Calculated properties

An O atom (bonded to 3 In and 1 Zn; 3.81 Å from the defect) at interstitial H (charge +1; as a hydroxyl; nearest metals Zn at 2.2 Å, Ga at 2.5 Å, In at 2.7 Å, In at 2.7 Å and In at 2.7 Å) in amorphous In-Ga-Zn-O (In:Ga:Zn = 5:1:3) was studied in HSE06 on r2SCAN geometries (remark: such values missed their lab check; a learned potential made the glass; the structure isn't a minimum in HSE06), where its ¹⁷O QCC (C_Q) equals -1.66 MHz.
Within RPBE//rev-vdW-DF2, O/Al3Ta(110) adlayer system with atomic O on the Al termination (periodic surface cell of 1.4 square nanometres) (remark: not checked against measurements; the surface itself rearranges; lies above a mixture of thinner and denser layers in rev-vdW-DF2; may be far too high, as forms that rebuild the surface were set aside) is found to have an adlayer formation energy per adsorbate at 17.2/nm², with gas-phase O2 as the reference state of -3.57 eV.
Within LAK on r2SCAN geometries, a Ga atom (with a share of the trapped electrons; neighbours O at 1.86, 1.87 and 2.00 Å; nearest metal In at 2.77 Å; 1.63 Å from the defect) at an O vacancy (charge 0; the missing O was bonded to 1 In and 1 Ga; nearest metals In at 1.6 Å, Ga at 1.6 Å, In at 3.2 Å, Zn at 3.6 Å and Ga at 3.8 Å) in amorphous InGaZnO4 of low density (4.75 g/cm³) (remark: such values missed their lab check; a learned potential made the glass; the sign means little, as η is near 1) is found to have a ⁷¹Ga QCC (C_Q) of -18.3 MHz and an electric field gradient asymmetry parameter of 1.
gaseous As2 (name: diarsenic) was studied in r2SCAN-D4//ωB97X-D3(BJ), where its first adiabatic ionization energy equals 9.55 eV.
Within r2SCAN + transition-state theory, an O vacancy filled by one H in amorphous In-Ga-Zn oxide, In:Ga:Zn atomic ratio 2:3:1 (averaged over sites) (remark: a learned potential made the glass; not checked against measurements; in r2SCAN it would probably ionise first at some sites) is found to have a log10 k_hop(100 °C) in s⁻¹, minimum-Ea transfer of H from a metal cation to a lattice oxygen giving OH, charge state +1 of -2.4, a log10 k_hop(250 °C) in s⁻¹, minimum-Ea transfer of H from a metal cation to a lattice oxygen giving OH, charge state +1 of 1.9 and a log10 k_hop(400 °C) in s⁻¹, minimum-Ea transfer of H from a metal cation to a lattice oxygen giving OH, charge state +1 of 4.5.
Within r2SCAN+rVV10, the reaction N-SiH(NMe2)2* + H → N-SiH(NMe2)(NMeCH2)* + H2 (hydrogen abstraction by a radical; following N-H* + SiH(NMe2)3 → N-SiH(NMe2)2* + HNMe2; the grafted Si is bonded to one NH of the surface) on β-phase Si3N4(0001) with surface group densities of 6.0 nm⁻² (NH2) and 6.0 nm⁻² (NH) (1.50 nm² simulation cell) is found to have a TS distance between the two H atoms that become bonded of 1.17 Å, a transition-state interatomic distance of the C–H bond broken in the reaction of 1.21 Å and a lower bound on the TS imaginary frequency of 437 cm^-1.
Within RPBE//rev-vdW-DF2, surface-bound PF on IrSi (011) in the b < a < c axis setting, Si-terminated (remark: the same calculation in rev-vdW-DF2 missed its lab check) is found to have a ΔEf (vs. HF(g), PH3(g), H2(g)) of -1.01 eV.
Se on the C site (Se_C) in 4H-SiC (4H polytype, +2 charge state at the carbon h site) was studied in r2SCAN + T-matrix (remark: not checked against measurements; the defect's scattering is probably a little low; a weak resonance can come from the cell's size), where its phonon frequency at the scattering resonance equals 5.3 THz.
Within r2SCAN, an In atom (with a share of the trapped electrons; neighbours O at 2.14, 2.19, 2.31 and 2.33 Å; nearest metal Zn at 2.87 Å; 5.55 Å from the defect) at interstitial H (charge -1; as a hydroxyl; nearest metals Zn at 2.4 Å, Zn at 2.5 Å, In at 2.6 Å, In at 2.6 Å and In at 2.8 Å) in amorphous oxide of In and Zn in the atomic ratio 1:2 (remark: not checked against measurements; a learned potential made the glass; it may ionize in a larger cell; metals trap two of the electrons, and in HSE06 such forms are almost never as stable as charge +1; includes a lasting rearrangement of the glass; without the cell's charged background, about 0.2 eV higher per unit of positive charge; with the core hole its sign may differ) is found to have an initial-state contribution to the In 1s binding energy shift from the average over In atoms in the defect-free film of 0.23 eV and an initial-state In 1s core-level shift (CLS) from the same atom's binding energy in the pristine structure of 0.11 eV.
Y5Ge3C (P6_3/mcm, #193) (after r2SCAN structural relaxation) was studied in r2SCAN, where its average Fermi velocity equals 2.26 ×10⁵ m/s.
Within binary-encounter-Bethe (BEB) theory on Hartree-Fock orbitals with an ωB97M-V threshold, gaseous GaMeBr2 (name: dibromo(methyl)gallium) (remark: not checked against measurements) is found to have a σ_ion (total, electron impact, 12 eV) of 0.575 Å², a σ_ion (total, electron impact, 15 eV) of 2.59 Å², a σ_ion (total, electron impact, 20 eV) of 6.00 Å², a σ_ion (total, electron impact, 30 eV) of 10.1 Å², a σ_ion (total, electron impact, 50 eV) of 13.2 Å² and a σ_ion (total, electron impact, 70 eV) of 13.6 Å².
Within r2SCAN, tetragonal (P42/nmc) HfO2 with Ce on 3.12% of the cation sites (stress-free, one quasi-random Hf31CeO64 cell) (remark: the same calculation in r2SCAN+rVV10 missed its lab check) is found to have a relative energy with respect to the ferroelectric Pca2_1 phase of 75.7 meV per formula unit.
Within HSE06, Ru on the La site (Ru_La) in hexagonal La2O3 (remark: a further charge may be stable) is found to have a lowest stable net charge of -3 e.
Within r2SCAN, the recoil ejection of Si from the surface of bare α-quartz SiO2(0001), closed by siloxane bridges (kick along the outward normal to the Si atom, which has 4 Si-O bonds to the surface and lies 0.63 Å below the highest atom, 1.44 nm² cell at 0 K) is found to have a mean length of its Si-O bonds to the surface (before the kick) of 1.61 Å, a net atomic charge from Bader analysis of the Si atom about to be kicked of 3.22 e and a pre-recoil average Bader net charge of the oxygen atoms bonded to it of -1.61 e.
Within scalar-relativistic MP2, an isolated Ti⁰–Co⁰ atom pair (lowest-energy state found, zero impact parameter, as a function of c.m. collision energy) (remark: not checked against measurements) is found to have an internuclear separation at closest approach for E = 100 eV of 0.879 Å, an internuclear separation at closest approach for E = 300 eV of 0.690 Å, an internuclear separation at closest approach for E = 1000 eV of 0.509 Å and an internuclear separation at closest approach for E = 3000 eV of 0.3449 Å.
An O atom (bonded to 1 In and 3 Zn; to 1 In and 2 Zn without the defect; 3.92 Å from the defect) at interstitial H (charge -1; as a hydroxyl; nearest metals In at 2.5 Å, In at 2.6 Å, Zn at 2.6 Å, Zn at 2.7 Å and In at 2.9 Å) in amorphous In-Ga-Zn-O (In:Ga:Zn = 5:1:6) was studied in LAK on r2SCAN geometries (remark: such values missed their lab check; a learned potential made the glass; it may ionize in a larger cell; metals trap two of the electrons, and in HSE06 such forms are almost never as stable as charge +1; includes a lasting rearrangement of the glass), where its ¹⁷O QCC (C_Q) equals -2.56 MHz.
Within r2SCAN, the Shockley partial of 30° character in GaP (F-43m, #216) (Burgers vector 1/6⟨112⟩, line along ⟨110⟩, glide plane (111), core structure: glide set, with its core atoms paired along the line, dipole array with cores 19 Å apart) (remark: the same calculation in HSE06 missed its lab check) is found to have a highest occupied level relative to the bulk VBM, over both cores (bulk band gap 1.85 eV) of 0.29 eV and a lowest unoccupied state above the bulk valence band maximum, over both dislocation cores, for a bulk band gap of 1.85 eV of 1.47 eV.
Within ωB97M-V/C-PCM//B3LYP-D4, the aqueous oxidation of the Ge-H bond of GeH(SiH3)2-H (a cluster model of SiGe) by peracetic acid (3 further explicit waters, etchant at 1 mol/L, one-step oxidation) (remark: this method missed its lab check; probably too high, as this functional overestimates saddles with a long O-O bond) is found to have a Gibbs energy of activation Δ‡G from separate reactants (T = 25 °C, making Ge–O and H–O, breaking Ge–H and O–O, transferring 2 H) of 142.0 kJ/mol.
Within self-consistent HSE06 on r2SCAN+rVV10 geometries, the short-circuited TiC(111)/wz-AlN(0001)/TiC(111) heterostructure with each electrode terminated by its Ti plane (single-domain film of 8 cation layers, sharp interfaces, rocksalt TiC electrodes strained to the film lattice) (remark: not checked against measurements; a hybrid is unreliable in the metal) is found to have an out-of-plane electric field Ez inside the film (negative if antiparallel to P) of 5.2 MV/cm.
gaseous Te(tBu)F (name: (tert-butyl)fluorotellurium) was studied in ωB97M-V//ωB97X-D3(BJ), where its Te 5p AO contribution to the excess-electron MO (optimized anion) equals 76 %, its F 2p AO contribution to the excess-electron MO (optimized anion) equals 16 %, its share of the attached electron's orbital in the relaxed anion not accounted for by the isolated atoms' occupied shells equals 5 % and its √⟨r²⟩ of the excess-electron orbital at the anion's equilibrium structure equals 1.9 Å.
Within HSE06 + Boltzmann transport with a constant mean free path, B2 ScZn (Pm-3m) (r2SCAN structure) (remark: the same calculation in r2SCAN missed its lab check; the mean Hall coefficient's sign depends on the scattering that is assumed) is found to have an ordinary low-field Hall coefficient RH at 295 K (negative for electrons) of 1.28 ×10⁻¹⁰ m³/C.
breakdown of Ti(NH)I2 already adsorbed on N/Ti-terminated TiN(100) into TiI2* and NH* was studied in rev-vdW-DF2 (remark: this method puts whole depositions too far uphill), where its ΔEr (each adsorbed species calculated separately) equals 2.11 eV.
Within HSE06, an added Mg atom (bonded to 5 O at 1.98 to 2.45 Å; 4.0 Å into the amorphous InGaZnO4 from the interface) at Mg on Ga's site with added H (charge 0; 4.3 Å into the amorphous InGaZnO4 from the interface) in a stack of amorphous SiO2 on amorphous InGaZnO4 (model 2) (remark: one small model of the interface) is found to have an IAO-derived net atomic charge q(Mg) in the ground state of 1.64 e.
Within rev-vdW-DF2, the reaction SiHCl2(a) → SiHCl(a) + Cl(a) on RhSi(011) in the MnP structure with Si termination (axes b < a < c) (remark: not checked against measurements) is found to have a ΔEr (each adsorbed species calculated separately) of -0.26 eV.